ωB97M-V/SMD//B3LYP-D4 predicts that the aqueous cleavage of the Ge-H bond of GeH(GeH3)(OH)-H (a cluster model of germanium) by HF2⁻ (3 further explicit waters, etchant at 1 mol/L, direct path with no adduct) (remark: this method missed its lab check; the change with temperature is unreliable; ωB97M-V's barriers for Ge and SiGe are far above those from measured etch rates) has a Gibbs energy of activation at 80 °C taken as the largest increase from the reactants or any preceding minimum of 127.7 kJ/mol and a log10 of the Eyring rate constant per bond (s⁻¹) at 80 °C and 1 M etchant of -6.0. ωB97M-V//ωB97X-D3(BJ) gives gaseous Si(vinyl)2 (name: divinylsilicon) (remark: not checked against measurements) a vertical ionization potential of 8.19 eV, an IE_ad of 7.71 eV, an EA (vertical) of 0.70 eV, an EA_adiab of 0.88 eV and an anion VDE of 0.90 eV. a mean-field microkinetic model on rev-vdW-DF2 (worse than guessing on published processes) predicts that thermal atomic layer deposition of Ru on Ru(10-15) from Ru(tmm)(CO)3 and O3, with the metal precursor dosed first (doses: 10 Pa for 2 s then 100 Pa for 10 s, with 5 s purges, tmm: trimethylenemethane) (remark: this model missed its lab check; every site acts as a step edge in the model; the precursor already loosens a ligand as it lands; the model has no sink for the precursor's carbon, so any that stays limits growth; saturation is unsure, as dense layers rebuild the surface; no growth of Ru, with solid RuO2 favoured; that may be false, as this functional puts deposition too far uphill) has a net number of Ru atoms deposited per unit area per cycle at 100 °C of 0.00 atoms/nm². r2SCAN predicts that a Pb atom occupying a Hf lattice site (PbHf) in monoclinic HfO2 (space group P21/c) (defect charge of -2) (remark: such values missed their lab check) has an O 1s initial-state CLS (binding-energy scale, perfect-crystal reference) of one atom at a distance of 4.6 Å from the defect centre of -0.67 eV. one-shot HSE06 on r²SCAN+rVV10 orbitals and geometries gives a free-standing Hf0.5Zr0.5O2 slab (parent phase: polar orthorhombic Pca21, orientation: (111), cation layers: 5) (polar axis c, Hf and Zr in alternate planes, with 1 × (3 O replaced by 2 N) on each face per 45 Å² cell) (remark: this method missed its lab check; the k-mesh can miss a band edge) an ionisation energy I from bulk Ev at the surface with positive bound charge of 6.66 eV and an IP (bulk VBM, P⁻ surface) of 7.95 eV. optB86b-vdW on r²SCAN geometries gives interstitial Au in HfN (space group Fm-3m) (remark: not checked against measurements; it pushes an atom of N off its site) a heat of solution of Au from bulk gold of 10.35 eV. r2SCAN gives a Ga atom (bonded to 4 O; 3.84 Å from the defect) at an O vacancy (charge 0; the missing O was bonded to 1 In, 1 Ga and 2 Zn; nearest metals Zn at 1.7 Å, Ga at 1.8 Å, Zn at 2.3 Å, In at 2.4 Å and Zn at 2.9 Å) in a-InGaZnO4 (cooling rate 3 K/ps) (remark: not checked against measurements; a learned potential made the glass; with the core hole its sign may differ) a Ga 1s binding energy shift in the initial-state approximation, relative to the Ga mean in the pristine film of -0.37 eV and a Ga 1s binding energy shift in the initial-state approximation, relative to the same atom without the defect of -0.04 eV. LAK gives F in place of O in the a-HfO2 stack between TiN(001) electrodes (N = 8.6×10¹³ cm⁻², a-HfO2 site coordinated to 3 Hf, 4.5 Å from the electrode's outermost plane at interface 1) (remark: one site in one model) an equilibrium defect charge state at the electrode's Fermi level of 1 e, a defect-to-electrode electron transfer (Bader charge analysis) of 0.52 and a Bader charge of the F atom of -0.81 e. r²SCAN+rVV10 gives the etch step *NbBr2 + *Br → NbBr3(g) (the Nb is an adatom, and takes Br from the terrace) on Nb(110) with a terrace Br coverage of 3.3 nm⁻² (simulation cell with a 1.23 nm² cross-section parallel to the surface) (remark: not checked against measurements) an E_rxn to the adsorbed product state of 0.21 eV. HSE06 on r²SCAN geometries gives an In atom (bonded to 5 O; 3.77 Å from the defect) at an O vacancy holding one H (charge +1; as H on metal; the missing O was bonded to 1 Ga and 3 Zn; nearest metals Zn at 1.7 Å, Zn at 1.9 Å, Zn at 2.1 Å, Ga at 2.7 Å and In at 3.5 Å) in amorphous In-Ga-Zn-O (In:Ga:Zn = 1:2:1) (remark: such values missed their lab check, which had only other elements; a learned potential made the glass) an indium-115 quadrupolar coupling C_Q of -129 MHz. PBEsol predicts that the band of the O-H stretch of hydrogen-bonded OH bonded to Si (one mode per cell) at the reacting site after the step O-H* + O-SiCl3* → (O)2SiCl2* + HCl (earlier: SiCl4 binds at O-H and loses Cl as HCl) on amorphous SiO2 with 4.1 OH per nm² (1.5 nm² cell) (remark: not checked against measurements; one small patch, and a learned potential made the glass; the product may have lower forms) has an infrared intensity per cell for polarization perpendicular to the surface of 7.0 km/mol. RPBE//r²SCAN+rVV10 gives the reaction imidazole → C3H3N2* + H* (by C-H scission) on bare Cu(111) slab (cell footprint 0.88 nm²) (remark: not checked against measurements) a final-state energy with products adsorbed, relative to reactants at infinite separation of 0.47 eV. r2SCAN gives the vacancy–Ga complex (VN–GaAl) in w-AlN (defect charge of +1) (remark: the vacancy's electrons may be shared out unevenly) a Bader effective charge of an individual Al atom at a distance of 3.3 Å from the defect center of 2.42 e, a mean Bader charge on 2 N atoms at 3.6 Å from the defect centre of -2.42 e and a mean Bader charge on 2 N atoms at 3.9 Å from the defect centre of -2.41 e. PBEsol on rescaled r²SCAN geometries predicts that an extra O atom in amorphous TaC (mean over cells, without zero-point energy) (remark: not checked against measurements; the glass itself settled at a site, which makes this unsure; a most stable site has a host atom moved to another place, and a lower one may have been missed; a learned potential made the glass) has a solution energy per atom at the energetically most favourable site, relative to spin-triplet O2(g) of -3.73 eV. HSE06 predicts that Al on Zn's site with added H near the interface of amorphous Al2O3 on amorphous InGaZn4O7 (0.1 Å into the amorphous InGaZn4O7 from interface 1) (remark: one site in one model) has a net spin moment of the cell at charge 0 of 0.00 μB. one-shot HSE06 on r²SCAN+rVV10 orbitals and geometries predicts that a free-standing Hf0.5Zr0.5O2 slab (parent phase: polar orthorhombic Pca21, orientation: (001), cation layers: 6) (polar axis c, Hf and Zr in alternate planes, 1×2 cell, with 2 × (OH⁻ added on the positive face and H⁺ added on the negative face), doped with 2 Gd for Hf and 1 O vacancy per 53 Å² cell, dopants in the outermost cation layer at the polarization's negative face) (remark: not checked against measurements) has an energy to dissolve cubic bixbyite Gd2O3 in the host and precipitate monoclinic HfO2 of -0.434 eV per Gd. PBE0-D3(BJ) predicts that the gas-phase reaction ReCp(CO)2(thf) → ReCp(CO)2 + THF (thf: tetrahydrofuran) has a r(Re-O), leaving ligand, reactant geometry of 2.195 Å, a total Mayer-Wiberg bond order to the leaving ligand of 0.30, a relaxed force constant (1/compliance constant) of the scissile bond of 132 N/m, a Bader charge of the leaving ligand in the reactant of 0.07 e and a ΔE_elec for dissociation into unrelaxed fragments of 138 kJ/mol. ωB97M-V//ωB97X-D3(BJ) predicts that the gas-phase dissociative electron attachment e⁻ + Nb(NtBu)F2 → Nb(NtBu)F⁻ + F (remark: not checked against measurements; a ground state's spin is unsure) has a thermochemical threshold Eth(0 K) of 5.25 eV. rev-vdW-DF2 gives N(CH3)2/Ti5Si3(0001), Si/Ti-terminated surface (1.44 nm² of surface per periodic cell) a work function of the adsorbate-covered surface at 4.2 per nm² of 2.78 eV and an adsorbate Bader charge, averaged over the adlayer, at 4.2 adsorbates/nm² of -0.73 e. PBEsol gives Ga1 N1 (space group P63mc) (WZ, hydrostatic tensile loading) a hydrostatic tensile stress at a mean linear strain of 0.8% of 4.27 GPa, a hydrostatic tensile stress at a mean linear strain of 2% of 9.83 GPa, a hydrostatic tensile stress at a mean linear strain of 4% of 17.1 GPa, a hydrostatic tensile stress at a mean linear strain of 6% of 22.3 GPa, a hydrostatic tensile stress at a mean linear strain of 8% of 25.8 GPa and a hydrostatic tensile stress at a mean linear strain of 10% of 28.2 GPa. transition-state theory on ωB97M-V//r²SCAN+rVV10 predicts that the reaction CHO2* + H* → H2 + CO2* at a full inhibitor layer of HCOOH (bound by HCOOH + OH* → CHO2* + H2O; 4.5 per nm²) on amorphous Al2O3 with 7.2 OH/nm² (cell footprint 1.11 nm²) (remark: r2SCAN+rVV10 missed its lab check on layers' densities and losses; a product that is written as adsorbed lies loose; one patch of a glass that a learned potential made; other bonds change too; the initial surface has a lower form; the loss may only thin the layer; the slab has a lower form; with estimated vibrations) has a common logarithm of the net per-site reaction rate in s⁻¹ at 150 °C, competition from other reactions ignored of -14.2, a common logarithm of the net per-site reaction rate in s⁻¹ at 250 °C, competition from other reactions ignored of -8.9, a common logarithm of the net per-site reaction rate in s⁻¹ at 350 °C, competition from other reactions ignored of -5.3 and a common logarithm of the net per-site reaction rate in s⁻¹ at 450 °C, competition from other reactions ignored of -2.7. r²SCAN+rVV10 gives the reaction RuCp2 → Ru(C5H5)* + C5H5* (RuCp2 = bis(cyclopentadienyl)ruthenium) on bare W(110) slab (cell footprint 1.13 nm²) (remark: crowded by its periodic images) a QTAIM charge of the reacting Ru atom at the transition state of -0.17 e. r²SCAN+rVV10 gives Cr(CO)6 on an otherwise clean Mo(110) surface (adsorbed without dissociation, 0.89/nm²) (remark: this method missed its lab check) an energy of adsorption, negative when adsorption is favorable of -4.93 eV. RPBE on r²SCAN+rVV10 geometries predicts that one Pb atom on free-standing graphene with a divacancy (remark: the same calculation in r2SCAN+rVV10 missed its lab check) has a binding energy at the most stable site, relative to the free atom (positive = bound) of 1.74 eV and a lowest-energy-site energy with respect to an adatom on the pristine monolayer of -1.76 eV.